First-principles data

r2SCAN, with independent particles run on Ca7In3N2 (space group #65) finished: extinction coefficient κ of the film at a wavelength of 193 nm = 1.35, refractive index n of the film at 193 nm = 0.90, thickness needed to block 193 nm light to OD 3 = 84 nm
r2SCAN+rVV10 run on Tb5ZnTe4 (space group C2/m) (remark: 4f moments left out) finished: total magnetic moment per atom = 0.00 μB per atom